r²SCAN gives the point defect Sb_Ga in beta-Ga2O3 (charge state +2, on the octahedral gallium site) an off-centre shift of antimony relative to the lattice site of 0.04 Å.